Calculated properties

F-terminated α-Al2O3(0001) (15.3 F/nm²), ligand transfer F* + BCl3 → Cl* + BFCl2, which hands Cl to a top Al atom (originally bonded to 3 O and 3 F; already with 2 Cl in place of as many F), in-plane supercell area: 1.37 nm2
functional: ωB97M-V//r²SCAN+rVV10
remark: not checked against measurements; a state may be metastable
reaction energy (from the separated reactants to the separated products, in the surface's lowest form found): 0.72 eV

appearance of F⁺ from gaseous AsOF3 under electron impact (co-products: AsOF2 + 2 e⁻)
functional: CCSD(T)//ωB97X-D3(BJ)
remark: not checked against measurements
thermochemical threshold energy at 0 K: 21.93 eV

H on O's site in a stack of monoclinic HfO2(001) between Ti3AlC(001) electrodes, 1.6 Å from the electrode's outer plane at interface 1, at a site bonded to 2 Hf + 1 Ti, 7.5×10¹³ per cm²
functional: DFT-HSE06
remark: one site in one model; run without spin
number of Bader electrons that the electrode gains from the defect: -0.13
Bader charge of the H atom: -0.78 e

gaseous InCl2(OSiH3), name: dichloro(siloxo)indium
functional: binary-encounter-Bethe (BEB) theory on Hartree-Fock orbitals with an ωB97M-V threshold
remark: not checked against measurements
electron-impact ionization rate coefficient (Maxwellian electrons, kT = 2 eV): 2.2e-16 m³/s
electron-impact ionization rate coefficient (Maxwellian electrons, kT = 3 eV): 2.3e-15 m³/s
electron-impact ionization rate coefficient (Maxwellian electrons, kT = 5 eV): 1.7e-14 m³/s
electron-impact ionization rate coefficient (Maxwellian electrons, kT = 10 eV): 9.6e-14 m³/s

a-InGaZnO (In:Ga:Zn = 1:1:4), O atom (bonded to 4 Zn; to 3 Zn without the defect; 3.12 Å from the defect) at an O vacancy holding two H (charge +2; as one H on metal and a hydroxyl; the missing O was bonded to 4 Zn; nearest metals Zn at 2.0 Å, Zn at 2.3 Å, Zn at 2.3 Å, Zn at 2.3 Å and Zn at 3.5 Å)
functional: DFT-r2SCAN
remark: such values missed their lab check; a learned potential made the glass
quadrupole coupling C_Q of ¹⁷O: -3.95 MHz
field-gradient asymmetry η: 0.76

dried amorphous SiO2, with strained, exposed Si and 1.4 free OH per nm², reaction O-H* + SiMe3(NMe2) → O-SiMe3* + HNMe2 (first ligand exchange), 1.45 nm² cell
functional: HSE06-D3(BJ)//r²SCAN+rVV10
remark: r2SCAN+rVV10 missed its lab check on barriers; a more strongly bound state lies off this path; one patch of a glass that a learned potential made
activation barrier (from the adsorbed state): 0.64 eV
overall barrier (largest rise from any state to a later one, desorption included): 0.64 eV

Al(CH3)2* + TaBr5* -> Al(CH3)2Br* + TaBr4* on Al-terminated Al3Ta (110)
functional: harmonic transition-state theory on optB88-vdW//rev-vdW-DF2
remark: the same calculation in rev-vdW-DF2 missed its lab check on barriers
log10 of the backward rate constant in s⁻¹ (300 °C, per site at unit coverages): 0.6

amorphous InGaZnO4 quenched at 270 K/ps, In atom (bonded to 5 O at 2.04 to 2.24 Å) (the higher in coupling of 2 such), quenched, defect-free, sample ID 3
functional: r²SCAN with semicore states
remark: such values missed their lab check, which had only other elements; a learned potential made the glass
quadrupole coupling C_Q of ¹¹⁵In: 388 MHz

the gas-phase dissociative electron attachment e⁻ + CHFI2 → CHI2 + F⁻
functional: B2GP-PLYP-D3(BJ)//ωB97X-D3(BJ)
remark: not checked against measurements
thermochemical threshold energy at 0 K: 1.00 eV

reaction ICl3(g) + e⁻ → ICl2⁻(g) + Cl(g)
functional: CCSD(T)//ωB97X-D3(BJ)
remark: not checked against measurements
thermochemical threshold energy at 0 K: -2.85 eV

Ga-site-doped InGaZnO4 (R3m, Ti/(Ti + Ga) = 4 at.%, N_Ti = 4.9×10²⁰ cm⁻³), gallium and zinc occupying different crystal layers, neutral dopant superlattice, r2SCAN cell parameters of the undoped host, SOC excluded
functional: DFT-r2SCAN
remark: the same calculation in HSE06 missed its lab check
computed change in the band gap (undoped host with as many electrons in jellium): -0.001 eV
rise of the absorption edge (undoped host with as many electrons in jellium): 0.795 eV
optical effective mass (undoped host with as many electrons in jellium): 0.354 m_e
unscreened plasma energy (undoped host with as many electrons in jellium): 1.38 eV

calcium and tantalum co-doped zinc blende AlN, 4.17 at.% Ca and 2.08 at.% Ta on the cation sublattice, σ = 0, single SQS configuration, Al45Ca2TaN48
functional: r²SCAN+rVV10
remark: the same calculation in HSE06 missed its lab check
computed band gap (counting any defect levels): 2.29 eV

Ca2Pd3Ge (R-3m), monocrystalline with (10-10) top facet, current flow in the plane of that facet and normal to [-12-10], zero surface specularity
functional: r²SCAN + a Boltzmann size-effect model
remark: not checked against measurements; its bulk resistivity comes from a calculation that missed its lab check
thin-film resistivity at 295 K (5 nm thick): 19.8 μΩ cm
thin-film resistivity at 295 K (10 nm thick): 14.5 μΩ cm
thin-film resistivity at 295 K (20 nm thick): 11.6 μΩ cm

m-ZrO2(-111) hydroxylated with 4.5 bridging OH nm⁻², tetrakis(dimethylamido)zirconium adsorbed on a full inhibitor layer of (dimethylamino)trimethylsilane (bound by SiMe3(NMe2) + H* → SiC3H9* + C2H7N; 3.0 per nm²), 1.33 nm² supercell, gas pressure 10 Pa
functional: transition-state theory on optB88-vdW//r²SCAN+rVV10
remark: not checked against measurements; with estimated vibrations
log10 of the equilibrium fractional coverage by the intact molecule, ignoring reactions (250 °C): -6.9

As in place of one Ni atom 0.1 Å below the Ni/Si-terminated NiSi(010) surface, axes b < a < c, As relaxes off the site
functional: rev-vdW-DF2
height of As above the clean surface's top atoms: 0.77 Å
displacement of As from the lattice site: 1.27 Å
distance from As to the nearest Si: 2.43 Å
distance from As to the nearest Ni: 2.44 Å
Bader charge of As: -0.33 e
largest displacement of a host atom: 1.00 Å

missing O atom with F added, near the boundary of amorphous SiO2 on amorphous InGaZnO4 (model 2), 3.4 Å into the a-InGaZnO4 from interface 2
functional: HISS
remark: one site in one model; includes a wider rearrangement of the stack; a lower structure may be missing; not checked against measurements
passivation reaction energy (negative if exothermic) exchanging atoms with F2 molecules (Fermi level at mid-gap of amorphous InGaZnO4): -4.10 eV
passivation reaction energy (negative if exothermic) from HF, releasing 1/2 H2 (Fermi level at mid-gap of amorphous InGaZnO4): -1.06 eV

wurtzite AlN doped with 33.3% Nd on the cation sites, σ = 0, single SQS configuration, Al32Nd16N48
functional: r²SCAN+rVV10
volume per cation site: 26.16 Å³
c/a ratio: 1.585
mean internal parameter u: 0.3856

decomposition of chemisorbed or physisorbed CH2CHCH to surface-bound CH2CHC and H on Co/Si-terminated CoSi(100)
functional: rev-vdW-DF2
remark: this method missed its lab check
activation barrier from the adsorbed reactant: 0.91 eV

outward C diffusion at Al-terminated θ-CuAl2(001), carbon at 1.4 atoms per nm², moving from its lowest energy minimum at depths of 2.15 to 4.3 Å to its lowest at depths up to 2.15 Å
functional: r²SCAN+rVV10 + harmonic transition-state theory on rescaled rev-vdW-DF2 geometries and vibrations
remark: not checked against measurements
log10 of the rate constant in s⁻¹ (200 °C): 6.0
log10 of the rate constant in s⁻¹ (300 °C): 7.2
log10 of the rate constant in s⁻¹ (400 °C): 8.1

t-HfO2 (101) slab in vacuum (P42/nmc, 6 cation layers), indexed on a 3.6 × 3.6 × 5.2 Å cell, bare, doped with 1 Ce for Hf per 45 Å² cell, dopants in the second cation layer
functional: r²SCAN on r²SCAN+rVV10 geometries
remark: not checked against measurements; the doped film is only metastable
solution energy (taking up fluorite CeO2 and giving off monoclinic HfO2): 0.357 eV per Ce
change on doping in the vacuum-level step (face near the dopants minus far face): 0.00 eV

Cu located at the Σ5 (001) twist grain boundary of bcc Mo, solute coverage of one atom per 0.99 nm²
functional: DFT-PBEsol
remark: the same calculation in r2SCAN missed its lab check
segregation energy from a substitutional site in bulk Mo (negative if bound) (most stable site): -0.80 eV

Pd atom inserted into amorphous Ru50Ta50, starting positions at the largest voids, after relaxation, mean over sites
functional: RPBE on r²SCAN geometries
remark: not checked against measurements; a learned potential made the glass; other atoms move most in some hops
solution energy at the easiest hop's saddle (against bulk Pd): 1.08 eV

tetragonal Hf0.5Zr0.5O2 in P42/nmc with Gd at 6.25% and Ga at 6.25% of the cation sites and O vacancies at 3.12% of the O sites for charge neutrality, σ = 0, single SQS configuration, Hf14Zr14Gd2Ga2O62
functional: DFT-HSE06
remark: the same calculation in r2SCAN+rVV10 missed its lab check
mean static permittivity (at fixed strain): 30.2
lowest principal static permittivity (at fixed strain): 26.3
middle principal static permittivity (at fixed strain): 29.2
highest principal static permittivity (at fixed strain): 35.0

NbRuP (Pnma), relaxed using the r2SCAN functional, b the shortest axis and c the longest
functional: r²SCAN+SOC
mean Fermi velocity: 3.12 ×10⁵ m/s

gas-phase reaction Rh(iPr-amd)(C2H4)2 + H2 → RhH(C2H4)2 + HiPr-amd, iPr-amd: N,N'-diisopropylacetamidinato
functional: ωB97M-V//PBE0-D3(BJ)
remark: not checked against measurements
reaction enthalpy at 298 K: 82.0 kJ/mol
Gibbs energy of reaction at 298 K and 1 bar: 53 kJ/mol
Gibbs energy of reaction at 500 K and 1 bar: 34 kJ/mol
Gibbs energy of reaction at 700 K and 1 bar: 16 kJ/mol

clean Ge(001)-2×1, reaction C (adatom) + Ge (top layer) → C (top layer) + Ge (adatom) (an adatom's exchange into the top layer), 2.56 nm² cell
functional: r²SCAN+rVV10
remark: not checked against measurements
activation barrier (from an intermediate): 0.23 eV
reverse barrier (from an intermediate): 0.82 eV
overall barrier (largest rise from any state to a later one): 0.23 eV

gaseous Ge(SMe)4, name: tetrakis(methanethiolato)germane
functional: r²SCAN-D4//ωB97X-D3(BJ)
remark: not checked against measurements
vertical ionization energy: 8.06 eV
adiabatic ionization energy: 7.87 eV
adiabatic electron affinity: 0.75 eV
anion vertical detachment energy: 1.98 eV

the gas-phase reaction SiH3(OPh) → SiH3 + OPh
functional: ωB97M-V//PBE0-D3(BJ)
remark: not checked against measurements
bond dissociation enthalpy at 298 K: 390.0 kJ/mol
Gibbs energy of reaction at 298 K and 1 bar: 341 kJ/mol
Gibbs energy of reaction at 500 K and 1 bar: 306 kJ/mol
Gibbs energy of reaction at 700 K and 1 bar: 272 kJ/mol

transition state of the gas-phase silylation TiCpCl3 + SiH4 → Ti(SiH3)Cl3 + CpH, along the singlet reaction coordinate
functional: ωB97X-D3(BJ)
Ti-C distance (breaking bond): 2.38 Å
Ti-C Mayer bond order (breaking bond): 0.94
H-Si distance (breaking bond): 1.91 Å
H-Si Mayer bond order (breaking bond): 0.26
Ti-Si distance (forming bond): 2.68 Å
Ti-Si Mayer bond order (forming bond): 0.65

hydrogen transfer to the surface (Si3H8* → SiH3SiHSiH3* + H*) on tetragonal MoSi2(112) with Si termination and an initial Si adatom density of 16.9 nm⁻², periodic surface cell of 1.24 square nanometres
functional: RPBE//rev-vdW-DF2
remark: the surface itself rearranges; the layer rearranges into a lower form than its reference; the layer has a lower arrangement that the search missed; counts from the reactant's rearranged layer
reverse activation barrier from the separately adsorbed products: 1.81 eV

gaseous MnMe, name: methylmanganese
functional: ωB97M-V without VV10//ωB97X-D3(BJ)
remark: not checked against measurements; a ground state's spin is unsure
mean static electronic polarizability: 10.8 Å³

a free-standing (001) film of 6 cation layers cut from monoclinic (P21/c) HfO2, with 1 HF taken up on each face per 26 Å² cell
functional: r²SCAN+rVV10
remark: the same calculation in HSE06 missed its lab check; sensitive to the arrangement of H; the k-mesh can miss a band edge
ionisation energy (from the bulk band edge, mean of both faces): 7.87 eV